| crystal | space group | case | method | remark | result |
|---|---|---|---|---|---|
| Y3AsS | P21/m | on the lattice of Sc3AsS | r2SCAN meta-GGA | - | density of states N(E) averaged over approximately EF ± 0.2 eV 0.657 states/eV per atom |
| orthorhombic MoB | - | +0.8% axial strain in the [010] direction | AM05 | doubtful: the k-mesh, or the interpolation on it, may be too coarse | density of states N(E) averaged over approximately EF ± 0.2 eV 0.470 states/eV per atom; average band velocity magnitude at EF 5.635 10⁵ m/s |
| LaPdAs | No. 187 | - | HSE06 hybrid DFT | - | density of states N(E) averaged over approximately EF ± 0.2 eV 0.206 states/eV per atom; average band velocity magnitude at EF 3.704 10⁵ m/s |
| CdScBi | P4/nmm | - | HSE06 hybrid DFT | - | density of states N(E) averaged over approximately EF ± 0.2 eV 0.207 states/eV per atom |
| Nb2GaC MAX phase | P63/mmc | - | revTPSS | - | density of states N(E) averaged over approximately EF ± 0.2 eV 0.426 states/eV per atom |
| Pd2Al | No. 194 | at the lattice parameters of Pd2Pb | r2SCAN meta-GGA | - | density of states N(E) averaged over approximately EF ± 0.2 eV 0.377 states/eV per atom; c11 17.00 GPa; c12 87.14 GPa; c13 21.97 GPa; c33 93.55 GPa; c44 6.74 GPa |
| WOs2Ni | No. 123 | at the lattice parameters of WFe2Ni | PBEsol+SOC | - | density of states N(E) averaged over approximately EF ± 0.2 eV 0.390 states/eV per atom; max. atomic spin moment ms 0.000 Bohr magnetons |
| MgTiAg4 | Cmmm | -1.5% uniaxial strain along [100] | r2SCAN+SOC | - | density of states N(E) averaged over approximately EF ± 0.2 eV 0.426 states/eV per atom |
| NiCu3Ru5 | No. 44 | under biaxial strain of +0.5% in the (001) plane | DFT (PBEsol) | - | density of states N(E) averaged over approximately EF ± 0.2 eV 0.953 states/eV per atom; total energy per atom referenced to zero strain 0.850 meV atom⁻¹; average in-plane stress (tensile positive) 2.274 GPa |
| RhFe7 | No. 225 | - | DFT-LDA | - | density of states N(E) averaged over approximately EF ± 0.2 eV 1.873 states/eV per atom; near-EF spin polarization -15.83 %; max. atomic spin moment ms 2.472 Bohr magnetons |
| TaW7 | No. 12 | - | TM | - | density of states N(E) averaged over approximately EF ± 0.2 eV 0.361 states/eV per atom |
| Re5Ag3 | No. 35 | - | vdW-DF2 | - | density of states N(E) averaged over approximately EF ± 0.2 eV 0.778 states/eV per atom |
| Hf4N | Cmce | at 10 GPa | DFT (PBEsol) | - | density of states N(E) averaged over approximately EF ± 0.2 eV 0.627 states/eV per atom |
| Ga3AlAsBi3 | No. 25 | - | r2SCAN meta-GGA | - | density of states N(E) averaged over approximately EF ± 0.2 eV 0.032 states/eV per atom; Hill shear modulus 28.33 GPa; Young's modulus (Voigt–Reuss–Hill average) 71.21 GPa; isotropic Poisson ratio (VRH) 0.257; longitudinal wave velocity of the polycrystalline aggregate 3.624 km/s; S-wave velocity of the polycrystalline material 2.074 km/s |
| CrB-type ScSi | - | - | DFT-LDA | - | density of states N(E) averaged over approximately EF ± 0.2 eV 0.550 states/eV per atom; average band velocity magnitude at EF 4.080 10⁵ m/s |
| Pt2PbGa2 | No. 194 | - | PBEsol+SOC | - | density of states N(E) averaged over approximately EF ± 0.2 eV 0.369 states/eV per atom |
| Sc4Ni3In | No. 166 | - | r2SCAN+rVV10 | - | density of states N(E) averaged over approximately EF ± 0.2 eV 0.597 states/eV per atom |
| CaCrBr6 | No. 148 | - | DFT-LDA | - | density of states N(E) averaged over approximately EF ± 0.2 eV 0.602 states/eV per atom; near-EF spin polarization 89.69 %; max. atomic spin moment ms 2.348 Bohr magnetons |
| Al4N2PAs | No. 160 | under biaxial strain of +3.6% in the (11-20) plane | vdW-DF3-opt2 | - | density of states N(E) averaged over approximately EF ± 0.2 eV 0.118 states/eV per atom |
| Cu4Sn2BiSb | No. 22 | - | DFT (PBEsol) | - | density of states N(E) averaged over approximately EF ± 0.2 eV 0.429 states/eV per atom |
| LaInH6 | R-3m | - | WC | - | density of states N(E) averaged over approximately EF ± 0.2 eV 0.134 states/eV per atom |
| TiCrN | P4/nmm | - | DFT (PBEsol) | - | density of states N(E) averaged over approximately EF ± 0.2 eV 0.583 states/eV per atom; Hill shear modulus 167.3 GPa; Young's modulus (Voigt–Reuss–Hill average) 418.1 GPa; c11 507.0 GPa; c12 167.3 GPa; c13 157.1 GPa |
| ZrW2MoC4 | No. 12 | - | vdW-DF2 | - | density of states N(E) averaged over approximately EF ± 0.2 eV 0.508 states/eV per atom |
| ZnP2 | R3m | +0.5% biaxial strain in the (11-20) plane | BEEF-vdW | - | density of states N(E) averaged over approximately EF ± 0.2 eV 0.354 states/eV per atom; average band velocity magnitude at EF 8.686 10⁵ m/s |